DFT results

According to DFT (r2SCAN), the cubic SnPd₆Sc(110) surface [Fm3̄m, no. 225] has a γ_surf of 1.64 J m-2.
At the DFT (r2SCAN) level, the tetragonal InNi₂Ti₂(100) surface [P4₂/mnm, no. 136] (no spin) shows a γ_surf of 2.11 J m-2.
According to DFT (r2SCAN), the hexagonal Zn₃Zr(101̄0) surface [P6₃/mmc, no. 194] has a γ_surf of 1.31 J m-2.
At the DFT (r2SCAN) level, the monoclinic Sc₈YLa₇O₂₄(121̄) surface [Cm, no. 8] shows a γ_surf of 1.28 J m-2.
According to DFT (r2SCAN), the hexagonal MnHfGe(112̄0) surface [P6̄2m, no. 189] has a γ_surf of 2.08 J m-2.
At the DFT (r2SCAN) level, the rhombohedral Ga₄Co₅Mn(011̄2) surface [R3̄m, no. 166] shows a γ_surf of 2.29 J m-2.
According to DFT (r2SCAN), the (011) surface of Tl3BSe3 [P21/m] has a γ_surf of 0.12 J m-2.
At the DFT (r2SCAN) level, the tetragonal Pt₄CsGe₄(100) surface [I4/m, no. 87] shows a γ_surf of 0.67 J m-2.
At the DFT (r2SCAN) level, the antiperovskite ZnNi₃C(111) surface (no spin) shows a γ_surf of 2.02 J m-2.
According to DFT (r2SCAN), the wurtz-stannite CdLi₂GeS₄(230) surface has a γ_surf of 0.34 J m-2.
According to DFT-PBEsol, the (111) surface of Ni2TiSn [Fm-3m] (no spin) has a γ_surf of 1.87 J m-2.
According to DFT (r2SCAN), the rhombohedral GdBaO₂(112̄6) surface [R3̄m, no. 166] has a γ_surf of 0.56 J m-2.